a-Si3N4 slab terminated by NH2 (4.3 nm⁻²) and NH (4.3 nm⁻²), HfI4 adsorbed on a full inhibitor layer of acetic acid (bound by AcOH + NH2* → C2H3O2* + NH3; 4.3 per nm²), less one molecule per cell,, 1.16 nm² cell by transition-state theory on r2SCAN+rVV10 (remark: not checked against measurements; one patch of a glass that a learned potential made; the slab has a lower form; with estimated vibrations) → activation energy of non-dissociative desorption at 250 °C (Arrhenius) 1.87 eV, log10 A (s⁻¹), molecular desorption, 250 °C 18.7, log10 of the first-order rate constant for molecular desorption in s⁻¹ at 150 °C -3.6, log10 of the first-order rate constant for molecular desorption in s⁻¹ at 250 °C 0.6, log10 of the first-order rate constant for molecular desorption in s⁻¹ at 350 °C 3.5
hydroxyl-terminated α-Al2O3(0001), 15.3 bridging OH per nm², reaction OH* + MeSO3H → O3SMe* + H2O (surface group's replacement), 1.37 nm² cell by RPBE//r2SCAN+rVV10 (remark: not checked against measurements) → ΔE_ads before reaction (negative if bound) -0.18 eV, reaction energy after desorption of the gaseous product, relative to the separated reactants 0.08 eV
gas-phase ion-pair formation e⁻ + AlMe(OEt) → AlMe⁺ + OEt⁻ + e⁻ by r2SCAN-D4//ωB97X-D3(BJ) (remark: not checked against measurements) → thermodynamic threshold energy at 0 K 9.51 eV
amorphous In-Ga-Zn oxide (In:Ga:Zn = 2:2:1), In atom (bonded to 5 O at 2.06 to 2.26 Å), defect-free, quenched sample 3 by HSE06 on r2SCAN geometries (remark: such values missed their lab check, which had only other elements; a learned potential made the glass) → ¹¹⁵In nuclear quadrupole coupling constant (C_Q) 298 MHz
the gas-phase reaction AlMe2(hmds) → AlMe2 + hmds, hmds: bis(trimethylsilyl)amido by PBE0-D3(BJ) → Al-N bond length to the leaving ligand in the reactant 1.807 Å, Wiberg-Mayer bond order to the leaving group (total) 0.78, relaxed force constant of the breaking bond 312 N/m, Bader charge of the leaving ligand in the reactant -0.82 e, unrelaxed electronic dissociation energy 474 kJ mol⁻¹
rutile TiO2 (P4_2/mnm, tetragonal), H interstitial, charge 0, spin 1/2, about C1 symmetry, nucleus: Ti with 6 O at 1.97 to 2.12 Å, with the most spin by PBEsol on HSE06 geometries (remark: not checked against measurements) → nuclear quadrupole coupling constant CQ of ⁴⁷Ti 5.19 MHz
CH4 on the clean rutile SnO2(110) surface, coverage 0.78 per nm², intact by r2SCAN+rVV10 (remark: depends on the slab's thickness) → Ead (negative values indicate attraction to the surface) -0.41 eV
HfO2, polar orthorhombic phase (Pca21), (001) film at -3% biaxial strain, lowest unconstrained path found for polarization reversal in 32 formula units by HSE06 on r2SCAN+rVV10 geometries → calculated energy gap (at the transition state) 6.1 eV
initially clean asymmetric-dimer Si(100)-p(2×2) with H added to a coverage of 3.4 × 10¹⁴ atoms/cm², recoil ejection of SiH from the surface, kick along the outward normal to the group SiH as a whole, which has 3 Si-Si bonds to the surface and whose Si lies 1.39 Å below the highest atom, 1.18 nm² cell at 0 K, one trajectory after a recoil of 9.649 eV by r2SCAN molecular dynamics → SiH kinetic energy perpendicular to the surface at 6.85 fs 8.58 eV, SiH kinetic energy perpendicular to the surface at 14.2 fs 6.36 eV, SiH kinetic energy perpendicular to the surface at 22.88 fs 4.14 eV, SiH kinetic energy perpendicular to the surface at 32.7 fs 2.92 eV, SiH kinetic energy perpendicular to the surface at 44.52 fs 2.17 eV, SiH kinetic energy perpendicular to the surface at 59.79 fs 1.49 eV
gas-phase dissociation SnMe(OH)3 → Sn(OH)3 + CH3 by ωB97M-V//ωB97X-D3(BJ) (remark: not checked against measurements) → D_0 2.94 eV
bare Au(111), ordered monolayer of the phosphonic acid C8H19O3P (R-PO(OH)2 → RPO3* + H2, R = octyl), 4.58 molecules per nm², 1 per cell by rev-vdW-DF2 (remark: without the herringbone reconstruction) → n(gauche) for the tail bonds 0 per cell, average number of bonds to the surface 3 per molecule, average distance from the adsorbate's O to the surface Au atoms it is bonded to 2.13 Å
Cu 6-mer on clean Ge(100) reconstructed p(2×2) with buckled dimers, lowest form found, unreacted with the surface by r2SCAN+rVV10 (remark: this method missed its lab check; an atom lies within the surface; may include a change of the surface itself; includes the cost of raising sunken adatoms to the surface) → detachment energy of one atom to an isolated adatom 0.50 eV
Al(N(CH3)2)Br* → Al(N(CH3)2)* + Br* on the Al-terminated γ-TiAl(110) surface by rev-vdW-DF2 → aluminum-bromine distance in the activated complex (bond being broken) 3.62 Å, TS imaginary mode frequency with a frozen slab (absolute value) 39 1/cm, Bader charge on the adsorbate in the transition state (net) -1.42 e, ΔZPE‡ (forward) -0.02 eV
YAl3N4 (Cm), C on N's site, an ordered alloy, on the 2a site with 2 Al + 2 Y neighbours at a mean 1.99 Å by DD-RSH-CAM (remark: this method missed its lab check) → (0/-1) defect level above the top of the valence band 2.63 eV, (0/-1) defect level below the bottom of the conduction band 1.63 eV
germanium–mercury neutral-atom pair in isolation, lowest electronic state found, relative to the separate atoms by scalar-relativistic Hartree-Fock (remark: not checked against measurements) → interaction potential at an internuclear distance of 0.8 Å 548.4 eV, interaction potential at an internuclear distance of 0.9 Å 342.9 eV, interaction potential at an internuclear distance of 1 Å 217.5 eV, interaction potential at an internuclear distance of 1.1 Å 137.3 eV, interaction potential at an internuclear distance of 1.2 Å 87.13 eV, interaction potential at an internuclear distance of 1.3 Å 55.96 eV
gaseous CH2CHCCH, 10 Pa in 100 Pa of N2 by unimolecular rate theory on r2SCAN-D4//PBE0-D3(BJ) (remark: the same calculation in ωB97M-V missed its lab check on main-group rates; faster routes may be missing) → log₁₀ k_uni,tot (s⁻¹), upper bound for one-step decomposition at T = 100 °C -35.9, log₁₀ k_uni,tot (s⁻¹), upper bound for one-step decomposition at T = 200 °C -24.7, log₁₀ k_uni,tot (s⁻¹), upper bound for one-step decomposition at T = 300 °C -17.4, log₁₀ k_uni,tot (s⁻¹), upper bound for one-step decomposition at T = 400 °C -12.3, temperature giving an upper bound of 0.01 s⁻¹ on the total first-order rate constant for one-step unimolecular decomposition 790 °C